Formula & Symmetry & Case & Theory & Remark & Result \\
\hline
CuPt-ordered InGaP2 & R3m & +2% biaxial strain in the (10-10) plane & BEEF-vdW & - & strain energy 7.506 meV per atom; mean biaxial stress (tension positive) 2.520 GPa \\
ordered Cd$_{0.2}$Zn$_{0.8}$Te$_{0.8}$S$_{0.2}$ & #82 & - & GGA-PBEsol & - & ΔE$_{f}$ -0.45 eV atom⁻¹ \\
Zn$_{5}$MgTe$_{6}$ & #162 & - & r²SCAN+SOC & doubtful: the cell and its end members may not have kept one structure & excess enthalpy over a mechanical mixture of P63/mmc MgTe and P63/mmc ZnTe 13.41 meV per atom \\
Bi$_{2}$LaO$_{4}$Br & #123 & uniaxial strain ε = +1.6% along [100] & HSE & - & theoretical VBM–CBM gap 1.98 eV \\